Computed values

- a-Al2O3 (7.2 OH/nm²), reaction C3H7O* + H* → iPrOH at a full inhibitor layer of isopropanol (bound by iPrOH + OH* → C3H7O* + H2O; 3.6 per nm²), lateral cell area: 1.11 nm²: transition-state theory on HSE06-D3(BJ)//r2SCAN+rVV10 (remark: r2SCAN+rVV10 missed its lab check on layers' densities and losses; one patch of a glass that a learned potential made; the slab has a lower form) k_B T² d ln k_fwd/dT at 250 °C 0.77 eV, log10(k_f/s⁻¹) at 250 °C 5.2, log10(k_rev/s⁻¹) at 250 °C 9.2, Arrhenius-form activation energy for release of the gaseous product from the surface at 250 °C 0.76 eV, log10 of the rate coefficient for desorption of the gaseous product in s⁻¹ at 250 °C 10.3
- a-SiO2 (4.1 OH/nm²), reaction C2H6ClOSi* + H* → C2H7ClOSi at a full inhibitor layer of dichlorodimethylsilane (bound by SiMe2Cl2 + H* → SiC2H6Cl* + HCl; 2.8 per nm²), lateral cell area: 1.45 nm²: transition-state theory on r2SCAN+rVV10 (remark: this method missed its lab check on layers' densities and losses; one patch of a glass that a learned potential made; the slab has a lower form) k_B T² d ln k_fwd/dT at 250 °C 1.88 eV, log10(A/s⁻¹) for the forward reaction at 250 °C 12.5, log10(k_f/s⁻¹) at 250 °C -5.6, log10(k_rev/s⁻¹) at 250 °C 11.5, Arrhenius-form activation energy for release of the gaseous product from the surface at 250 °C 0.52 eV, log10 of the product desorption prefactor in s⁻¹ (250 °C) 17.5
- a-HfO2 (6.7 OH/nm²), reaction CH3S* + H* → MeSH at a full inhibitor layer of methanethiol (bound by MeSH + OH* → CH3S* + H2O; 3.3 per nm²), lateral cell area: 1.19 nm²: transition-state theory on rev-vdW-DF2//r2SCAN+rVV10 (remark: r2SCAN+rVV10 missed its lab check on layers' densities and losses; an unconfirmed saddle; one patch of a glass that a learned potential made; with estimated vibrations) k_B T² d ln k_fwd/dT at 250 °C 0.76 eV, log10(k_f/s⁻¹) at 250 °C 6.1, log10(k_rev/s⁻¹) at 250 °C 12.3